Al2SrPo4 (space group #97) | PBEsol | calculated E_g: 0.67 eV
VAgSrTe3 (space group #11) | HSE06 (remark: doubtful) | calculated E_g: 0.31 eV
Ni3PtCo2(010) surface (space group #38), d_slab = 6.4 Å | PBEsol | degree of spin polarisation around E_F: -76.35 % | largest atomic spin magnetic moment: 2.018 μB
TlKSe3 (space group #36) | TASK | hole eff. mass (directional harmonic avg.): 1.084 m_0